W5Si3/AlGaN2(10-10) Schottky contact
functional: DFT-r2SCAN
interface energy: 1.95 J/m²

Ru2Si/Si(001) Schottky contact, with O segregated at the interface
functional: DFT-r2SCAN
interface energy: -1.05 J/m²

ScGa2 on CdS(000-1)
functional: DFT-r2SCAN
interface energy: -0.38 J/m²

PdTe/GaP(001) Schottky contact
functional: DFT-r2SCAN
interface energy: 0.56 J/m²

CaSi/H-terminated diamond(001) Schottky contact
functional: DFT-r2SCAN
interface energy: 0.68 J/m²

Mo3Ga on InP(110)
functional: DFT-r2SCAN
interface energy: 1.28 J/m²

Nb3Te/α-Ga2O3(11-20) Schottky contact
functional: DFT-r2SCAN
interface energy: -1.82 J/m²

PtSn2/AlN(000-1) Schottky contact
functional: DFT-r2SCAN
interface energy: 1.86 J/m²